We ran r2SCAN on a defect pair of a carbon-for-oxygen substitution and a carbon-for-oxygen substitution (C_O–C_O) in bixbyite In2O3 (charge +4, C1 symmetry, local vibrational mode: the highest of 6 found about its light atoms, shared by the defect's C and C) (remark: its lab check passed, but had no case like this; further local modes may be missing) and found that its isotope shift of the harmonic wavenumber (¹³C in place of ¹²C at both of the defect's C) is -53.5 cm-1.

We ran r2SCAN on an O atom (bonded to 3 Ga; 2.81 Å from the defect) (the lower in coupling of 2 such) at interstitial H (charge -1; as H on metal; nearest metals Ga at 1.6 Å, Ga at 2.2 Å, Ga at 2.5 Å, Ga at 2.6 Å and Ga at 3.2 Å) in amorphous-phase Ga2O3 (remark: such values missed their lab check; a learned potential made the glass; usually not the lowest form at this charge; includes a lasting rearrangement of the glass) and found that its quadrupole coupling C_Q of ¹⁷O is 5.56 MHz and its field-gradient asymmetry η is 0.46.

When a hydroxyl's O at interstitial H (charge +1) in amorphous phase of In-Ga-Zn-O with 4:2:3 cation stoichiometry is calculated with LAK with a full core hole on r²SCAN geometries (remark: such values missed their lab check; a learned potential made the glass; some sites aren't minima in HSE06; some sites include a lasting rearrangement of the glass), the onset of the O K-edge absorption (where the cross-section reaches 0.25 Mb, with 1 eV broadening, calibrated to ZnO's measured peak, mean over 16 sites) is 533.37 eV, the onset of the O K-edge absorption (where the cross-section reaches 0.25 Mb, with 1 eV broadening, calibrated to ZnO's measured peak, lowest of 16 sites) is 532.60 eV, the onset of the O K-edge absorption (where the cross-section reaches 0.25 Mb, with 1 eV broadening, calibrated to ZnO's measured peak, highest of 16 sites) is 533.95 eV, the scatter (1σ) of the onset of the O K-edge absorption (over 16 sites) is 0.32 eV, the onset of the O K-edge absorption (where the cross-section reaches 0.25 Mb, with 1 eV broadening, calibrated to ZnO's measured peak, mean over the 3 sites where it's bonded to 2 In and 1 Zn) is 533.24 eV and the onset of the O K-edge absorption (where the cross-section reaches 0.25 Mb, with 1 eV broadening, calibrated to ZnO's measured peak, mean over the 6 sites where it's bonded to 1 In and 2 Zn) is 533.36 eV.

When the dissociation of an adsorbed C6 chain into CCCCC* and C* on the Rh(211) surface (chain-C6: a chain of bare carbon atoms) is calculated with harmonic transition-state theory on RPBE//rev-vdW-DF2, the log10 of the forward rate constant in s⁻¹ (200 °C) is 1.5, the log10 of the forward rate constant in s⁻¹ (300 °C) is 3.5, the log10 of the forward rate constant in s⁻¹ (400 °C) is 5.0 and the log10 of the backward rate constant in s⁻¹ (300 °C, per site at unit coverages) is 1.3.

When the reaction Ru(tmm)(CO)3 → Ru(tmm)(CO)2* + CO* (Ru(tmm)(CO)3 = tricarbonyl(trimethylenemethane)ruthenium) at a full inhibitor layer of pyridine (bound by pyridine → pyridine*; 2.5 per nm²), less one molecule per cell, on bare (0001) face of ruthenium (1.57 nm² supercell) is calculated with r²SCAN+rVV10, the Bader charge of the reacting C atom at the transition state is 0.40 e.

We ran PBEsol on the perovskite polymorph of KTaO3 (orthorhombic Amm2 film, (001) epitaxy, isotropic in-plane strain +1%, pseudocubic b ≥ a) (remark: not checked against measurements) and found that its mean polar displacement of Ta along a is 0.063 Å, its mean polar displacement of Ta along b is 0.063 Å and its mean polar displacement of Ta along c is 0.000 Å.

When a Ga atom (bonded to 4 O; 3.62 Å from the defect) at interstitial H (charge -1; as a hydroxyl; nearest metals Zn at 2.4 Å, In at 2.7 Å, Ga at 2.7 Å, Zn at 2.7 Å and In at 2.8 Å) in amorphous phase of In-Ga-Zn-O with 1:3:2 cation stoichiometry is calculated with r2SCAN (remark: not checked against measurements; a learned potential made the glass; metals trap two of the electrons, and in HSE06 such forms are almost never as stable as charge +1; includes a lasting rearrangement of the glass; without the cell's charged background, about 0.2 eV higher per unit of positive charge; with the core hole its sign may differ), the initial-state Ga 1s binding-energy shift (relative to its element's mean in the defect-free film) is -0.04 eV and the initial-state Ga 1s binding-energy shift (relative to the same atom without the defect) is -0.16 eV.

When a substitutional tin atom (Sn_Pt) in fcc Pt is calculated with PBEsol (remark: this method missed its lab check), the isotropic principal value of the elastic dipole (positive if it expands the crystal) is 7.0 eV.

When an O atom (bonded to 1 Ga and 2 Zn; 2.77 Å from the defect) at an O vacancy (charge +2; the missing O was bonded to 1 In, 1 Ga and 1 Zn; nearest metals Zn at 2.0 Å, In at 2.3 Å, Ga at 2.5 Å, Zn at 3.1 Å and In at 3.3 Å) in InGaZnO4 (amorphous, quench rate = 270 K/ps) is calculated with r2SCAN (remark: not checked against measurements; a learned potential made the glass; without the cell's charged background, about 0.2 eV higher per unit of positive charge; with the core hole its sign may differ), the initial-state O 1s binding-energy shift (relative to its element's mean in the defect-free film) is 0.00 eV and the initial-state O 1s binding-energy shift (relative to the same atom without the defect) is 0.16 eV.

We ran r²SCAN+rVV10 on the perovskite polymorph of LaScO3 (epitaxial (110) film, in-plane biaxial strain of +2%, orthorhombic Pnma) (remark: not checked against measurements) and found that its mean bond length of La is 2.524 Å, its shortest bond of La is 2.381 Å, its effective coordination number of La is 6.5, its largest displacement of La from its ideal site is 0.28 Å, its mean bond length of Sc is 2.112 Å and its shortest bond of Sc is 2.091 Å.

We ran HSE06 on tin substituting for gallium together with added hydrogen near the amorphous HfO2/amorphous InGa3Zn2O8 interface (6.3 angstroms inside the InGa3Zn2O8 (amorphous) from interface 1) (remark: one site in one model; not checked against measurements) and found that its passivation reaction energy (negative if exothermic) exchanging atoms with H2 molecules (Fermi level at mid-gap of amorphous InGa3Zn2O8) is -1.82 eV.

We ran ωB97M-V//ωB97X-D3(BJ) on gaseous Ge(acac) (name: (acetylacetonato)germanium) (remark: not checked against measurements) and found that its adiabatic ionization energy is 5.37 eV.